Calculated properties

Q: What does GGA-PBEsol give for a (001)-oriented surface of ferrite (Fe) (4.3 Å film)?
A: The near-Fermi-level density of states (DOS, window half-width ≈ 0.2 eV) is 1.220 states/eV per atom, the spin polarization P close to the Fermi level is -72.02 % and the largest local magnetic moment (spin contribution) is 3.096 Bohr magnetons.

Task: estimate the GGA-PBE result for the (11-20) surface of δ-WN (space group P-6m2) (8.6 Å film).
Answer: near-Fermi-level density of states (DOS, window half-width ≈ 0.2 eV) 0.546 states/eV per atom

Task: estimate the PBE+D3(BJ) result for a nanosheet of YCBr (space group C2/m) (1 layer).
Answer: near-Fermi-level density of states (DOS, window half-width ≈ 0.2 eV) 0.269 states/eV per atom

Task: estimate the r2SCAN+rVV10 result for a nanosheet of CdI2-type FeI$_2$ (3 layers) (remark: not the ground state).
Answer: near-Fermi-level density of states (DOS, window half-width ≈ 0.2 eV) 0.887 states/eV per atom, spin polarization P close to the Fermi level -100 % and largest local magnetic moment (spin contribution) 3.505 Bohr magnetons